compound & symmetry & functional & remark & energy of mixing from Sc2SnO2 and Sc2SiO2 in the I4/mmm structure [meV/atom] \\
\hline
Sc$_{4}$SnSiO$_{4}$ & Cmmm, #65 & DFT (r2SCAN) & doubtful: the cell and its end members may not have kept one structure & 3.945 \\